First-principles data

Within r2SCAN+rVV10, a shorted capacitor of tetragonal (P4mm) PbTiO3 (001) between SrO-ended SrRuO3(001) electrodes (17 cation planes thick, ending in TiO2, cubic perovskite SrRuO3 strained to fit the film, abrupt single-domain model, with Sn in place of all the outermost cations at its top interface) (remark: not checked against measurements; sensitive to spin; a band edge is near the Fermi level in r2SCAN+rVV10, so carriers may spill into the film; carriers spilled into the film in r2SCAN+rVV10, so barriers and fields reflect a pinned band edge, not the interface; such voltages were far off in lab checks, mostly with the wrong sign) is found to have a built-in bias V<sub>bi</sub> (TE minus BE electron barrier, D = 0) of -0.19 V.

a metal-ferroelectric-metal stack of (001)-oriented P4mm PbTiO<sub>3</sub> and Pt(001) electrodes at zero bias (17 cation planes thick, ending in TiO2, fcc Pt strained to fit the film, abrupt single-domain model, with Nb in place of all the outermost cations at its top interface) was studied in LDA on r2SCAN+rVV10 geometries (remark: not checked against measurements; a band edge may be pinned at the Fermi level; such voltages were far off in lab checks, mostly with the wrong sign), where its built-in bias V<sub>bi</sub> (TE minus BE electron barrier, D = 0) equals -0.14 V.

Within TASK on r2SCAN+rVV10 geometries, a ferroelectric Pca2_1 Hf<sub>0.5</sub>Zr<sub>0.5</sub>O<sub>2</sub>(001) film sandwiched between Mo(110) electrodes under short-circuit conditions (8 cation planes thick, ordered alloy, bcc Mo strained to fit the film, abrupt single-domain model, polarization counted from cubic fluorite, with Al in place of all the outermost cations and 1/2 O removed for each outermost cation at its top interface) (remark: not checked against measurements; such voltages were far off in lab checks, mostly with the wrong sign) is found to have a built-in bias V<sub>bi</sub> (TE minus BE electron barrier, D = 0) of 0.39 V.

a shorted capacitor of polar (Pca21) Hf0.5Zr0.5O2 (001) on W(110) and under Mo(110) (8 cation planes thick, ordered alloy, bcc W and bcc Mo strained to fit the film, abrupt single-domain model, polarization counted from cubic fluorite) was studied in LDA on r2SCAN+rVV10 geometries (remark: not checked against measurements; sensitive to the k-mesh; such voltages were far off in lab checks, mostly with the wrong sign), where its built-in bias V<sub>bi</sub> (TE minus BE electron barrier, D = 0) equals -0.15 V.

Within r2SCAN+rVV10, a ferroelectric Pca2_1 Hf<sub>0.5</sub>Zr<sub>0.5</sub>O<sub>2</sub>(001) film sandwiched between W(110) electrodes under short-circuit conditions (8 cation planes thick, ordered alloy, bcc W strained to fit the film, abrupt single-domain model, polarization counted from cubic fluorite, with Nb in place of all the outermost cations and 1/2 O added for each outermost cation at its top interface) (remark: not checked against measurements; such voltages were far off in lab checks, mostly with the wrong sign) is found to have a built-in bias V<sub>bi</sub> (TE minus BE electron barrier, D = 0) of -0.12 V.

Within RPBE on r2SCAN+rVV10 geometries, a short-circuited Pt(111)/wurtzite Al<sub>0.67</sub>Sc<sub>0.33</sub>N(0001)/Pt(111) capacitor (8 cation planes thick, ordered alloy with zigzag chains of the rarer cation, fcc Pt strained to fit the film, abrupt single-domain model, with 2/3 N added for each outermost cation at its top interface) (remark: not checked against measurements; an electrode reconstructed; such voltages were far off in lab checks, mostly with the wrong sign) is found to have a built-in bias V<sub>bi</sub> (TE minus BE electron barrier, D = 0) of 0.28 V.

Within TASK on r2SCAN+rVV10 geometries, a zero-bias junction of FE Hf<sub>0.5</sub>Zr<sub>0.5</sub>O<sub>2</sub>(001) (Pca2_1) with Ti-terminated TiN(111) on both sides (8 cation planes thick, ordered alloy, rock-salt TiN strained to fit the film, abrupt single-domain model, polarization counted from cubic fluorite, with 1 O added for each outermost cation at its top interface) (remark: not checked against measurements; a band edge is near the Fermi level in r2SCAN+rVV10, so carriers may spill into the film; such voltages were far off in lab checks, mostly with the wrong sign) is found to have a built-in bias V<sub>bi</sub> (TE minus BE electron barrier, D = 0) of 0.28 V.

Within RPBE on r2SCAN+rVV10 geometries, a short-circuited capacitor of tetragonal P4mm BaTiO<sub>3</sub>(001) with Ru-terminated RuAl(001) electrodes (16 cation planes thick, ending in TiO2 below and BaO above, CsCl-type RuAl strained to fit the film, abrupt single-domain model) (remark: not checked against measurements; the electrode is strained by up to 5.9%; carriers spilled into the film in r2SCAN+rVV10, so barriers and fields reflect a pinned band edge, not the interface; such voltages were far off in lab checks, mostly with the wrong sign) is found to have a built-in bias V<sub>bi</sub> (TE minus BE electron barrier, D = 0) of -0.41 V.

a shorted parallel-plate capacitor made of (0001)-oriented WZ Al<sub>0.67</sub>Sc<sub>0.33</sub>N and (111)-oriented, titanium-terminated TiN electrodes (8 cation planes thick, ordered alloy with zigzag chains of the rarer cation, rock-salt TiN strained to fit the film, single domain, with 1/3 N added for each outermost cation at its top interface) was studied in TASK on r2SCAN+rVV10 geometries (remark: not checked against measurements; the electrode is strained by up to 5.6%; an interface reacted; carriers spilled into the film in r2SCAN+rVV10, so barriers and fields reflect a pinned band edge, not the interface; such voltages were far off in lab checks, mostly with the wrong sign), where its built-in bias V<sub>bi</sub> (TE minus BE electron barrier, D = 0) equals -0.58 V.

a short-circuited capacitor of tetragonal P4mm BaTiO<sub>3</sub>(001) with Co-terminated CoAl(001) electrodes (16 cation planes thick, ending in TiO2 below and BaO above, CsCl-type CoAl strained to fit the film, abrupt single-domain model) was studied in r2SCAN+rVV10 (remark: not checked against measurements; carriers spilled into the film in r2SCAN+rVV10, so barriers and fields reflect a pinned band edge, not the interface; sensitive to spin; such voltages were far off in lab checks, mostly with the wrong sign), where its built-in bias V<sub>bi</sub> (TE minus BE electron barrier, D = 0) equals -0.08 V.